{"formula": "MgPd2As(001) slab", "sg": "Pnma", "case": "11.2-Å-thick slab", "xc": "r2SCAN meta-GGA", "theoretical energy gap [eV]": 0.00}
{"formula": "RbCdGeAs2(001) slab", "sg": "P-1", "case": "12.2-Å-thick slab", "xc": "HSE06 hybrid DFT", "theoretical energy gap [eV]": 1.64}
{"formula": "Ga3Al2As5", "sg": "I-4m2", "case": "(100) surface, 6.0 Å film", "xc": "r2SCAN meta-GGA", "theoretical energy gap [eV]": 0.55, "experiment": "Al0.40Ga0.60As (alloy, F-43m): band gap = 1.92 eV (film, 296 K, band-edge photoluminescence peak energy, composition by AES)"}
{"formula": "Cs3Rb2AuBi2", "sg": "R-3m", "xc": "DD-PBE0", "theoretical energy gap [eV]": 0.89}
{"formula": "MoRh2", "sg": "P21/m", "xc": "HSE06 hybrid DFT", "theoretical energy gap [eV]": 0.00, "experiment": "MoRh2 (ε, hexagonal, P63/mmc): band gap = 0 eV (a metal, no gap)"}
{"formula": "Zr5NbB4C", "sg": "C2/m", "xc": "HSE06 hybrid DFT", "theoretical energy gap [eV]": 0.00}
{"formula": "Ga2S2Te", "sg": "R-3m", "case": "2D sheet, number of layers: 2", "xc": "LDA (VWN)", "theoretical energy gap [eV]": 0.00}
{"formula": "FeSi", "case": "(110) thin film, approximately 14 Å thick, with Os on the outermost Fe sites", "xc": "HISS", "theoretical energy gap [eV]": 0.00}
{"formula": "Ta2RuCN2", "sg": "Pm", "xc": "HSE06 hybrid DFT", "theoretical energy gap [eV]": 0.00}
{"formula": "Fe6NiPtB8", "sg": "C2", "xc": "DFT-LDA", "theoretical energy gap [eV]": 0.00}
{"formula": "Y3GeC(100) slab", "sg": "Cmcm", "case": "5.5-Å-thick slab", "xc": "r²SCAN+SOC", "theoretical energy gap [eV]": 0.00}
{"formula": "Cu8Al(110) slab", "sg": "I4/mmm", "case": "10.8-Å-thick slab", "xc": "DFT (PBEsol)", "theoretical energy gap [eV]": 0.00}
{"formula": "TiCu3Ag5", "sg": "Imm2", "xc": "r²SCAN-L", "theoretical energy gap [eV]": 0.00}
{"formula": "MgLaY(100) slab", "sg": "I4mm", "case": "5.6-Å-thick slab", "xc": "DFT (PBEsol)", "theoretical energy gap [eV]": 0.00}
{"formula": "MgCu2Se2", "sg": "R-3m", "xc": "mTASK", "theoretical energy gap [eV]": 1.54}
{"formula": "Ca2MgV2O8", "sg": "R-3m", "xc": "HSE06 hybrid DFT", "theoretical energy gap [eV]": 5.03}
{"formula": "ordered CdS0.6Te0.4(11-20) slab", "sg": "R3m", "case": "4.3-Å-thick slab", "xc": "HSE06 hybrid DFT", "theoretical energy gap [eV]": 2.90, "experiment": "CdS0.6Te0.4 (alloy): optical gap = 1.54 eV (film, direct allowed transition, Tauc plot)"}
{"formula": "PbCd3Se4", "sg": "I-42m", "xc": "DFT (PBEsol)", "theoretical energy gap [eV]": 1.14}
{"formula": "InSnI3(110) slab", "sg": "C2/m", "case": "8.6-Å-thick slab", "xc": "DFT-LDA", "theoretical energy gap [eV]": 2.08}
{"formula": "Mg3IrAu2(101) slab", "sg": "P4/mmm", "case": "15.0-Å-thick slab", "xc": "r2SCAN meta-GGA", "theoretical energy gap [eV]": 0.00}
{"formula": "Sc3RuGa2Al3(10-10) slab", "sg": "P-62m", "case": "17.2-Å-thick slab", "xc": "HSEsol", "theoretical energy gap [eV]": 0.00}
{"formula": "TaNb2O6(101) slab", "sg": "P4_2/mnm", "case": "8.6-Å-thick slab", "xc": "PBEsol+DMFT", "theoretical energy gap [eV]": 0.00}
{"formula": "Zr3NiLi2Al3", "sg": "P-62m", "xc": "DFT (PBEsol)", "theoretical energy gap [eV]": 0.00}
{"formula": "CsMgBi", "sg": "P4/nmm", "xc": "HSE12s", "theoretical energy gap [eV]": 1.05}